Simulation summary

crystal, symmetry, theory, result
GaTiTaO6, P42nm, r2SCAN, absolute value of the nuclear quadrupole coupling constant of titanium 10.7 MHz; highest Ti NQR frequency 2.20 MHz; Vzz at the Ta nucleus -13.7 ×10²¹ V/m²; Ta quadrupolar asymmetry parameter ηQ 0.94; absolute value of the nuclear quadrupole coupling constant of tantalum 1048 MHz; highest Ta NQR frequency 203 MHz
hexagonal AlNiPdZr, "P63mc, no. 186", r2SCAN, absolute value of the nuclear quadrupole coupling constant of nickel 8.96 MHz; highest Ni NQR frequency 4.48 MHz; Vzz at the Pd nucleus -4.29 ×10²¹ V/m²; Pd quadrupolar asymmetry parameter ηQ 0.00; absolute value of the nuclear quadrupole coupling constant of palladium 68.4 MHz; highest Pd NQR frequency 20.5 MHz
monoclinic Be2Cl6Zn, "C2/c, no. 15", r2SCAN, absolute value of the nuclear quadrupole coupling constant of beryllium 0.089 MHz; highest Be NQR frequency 0.051 MHz
CrCoGe, P63/mmc, r2SCAN, absolute value of the nuclear quadrupole coupling constant of cobalt 21.5 MHz; highest Co NQR frequency 4.60 MHz; Vzz at the Ge nucleus 9.34 ×10²¹ V/m²; Ge quadrupolar asymmetry parameter ηQ 0.00; absolute value of the nuclear quadrupole coupling constant of germanium 44.3 MHz; highest Ge NQR frequency 7.38 MHz
Hf3V3N, Fd-3m, r2SCAN, absolute value of the nuclear quadrupole coupling constant of nitrogen 0.176 MHz; highest N NQR frequency 0.155 MHz
triclinic B2Pd2Pt5, "P-1, no. 2", r2SCAN, absolute value of the nuclear quadrupole coupling constant of boron 0.879 MHz; highest B NQR frequency 0.470 MHz
Ca2RuSbO6, P21/c, r2SCAN, absolute value of the nuclear quadrupole coupling constant of ruthenium 190 MHz; highest Ru NQR frequency 54.2 MHz; Vzz at the Sb nucleus -3.88 ×10²¹ V/m²; Sb quadrupolar asymmetry parameter ηQ 0.74; absolute value of the nuclear quadrupole coupling constant of antimony 51.0 MHz; highest Sb NQR frequency 14.1 MHz
Zn2Ti3O8, R-3m, r2SCAN, absolute value of the nuclear quadrupole coupling constant of titanium 42.8 MHz; highest Ti NQR frequency 9.10 MHz
rhombohedral AlH6Pr, "R-3m, no. 166", r2SCAN, absolute value of the nuclear quadrupole coupling constant of hydrogen 0.048 MHz; highest H NQR frequency 0.044 MHz
ScHfRhZn, P4mm, r2SCAN, absolute value of the nuclear quadrupole coupling constant of hafnium 351 MHz; highest Hf NQR frequency 75.2 MHz; Vzz at the Rh nucleus -3.73 ×10²¹ V/m²; Rh quadrupolar asymmetry parameter ηQ 0.00; Vzz at the Zn nucleus 2.46 ×10²¹ V/m²; Zn quadrupolar asymmetry parameter ηQ 0.00
monoclinic BaCrO6W, "C2, no. 5", r²SCAN+U, absolute value of the nuclear quadrupole coupling constant of chromium 28.3 MHz; highest Cr NQR frequency 14.3 MHz; Vzz at the W nucleus -16.0 ×10²¹ V/m²; W quadrupolar asymmetry parameter ηQ 0.07
orthorhombic Ag2Cs2Te4Zr, "C222, no. 21", r²SCAN+rVV10, absolute value of the nuclear quadrupole coupling constant of zirconium 0.346 MHz; highest Zr NQR frequency 0.095 MHz; Vzz at the Te nucleus 15.6 ×10²¹ V/m²; Te quadrupolar asymmetry parameter ηQ 0.74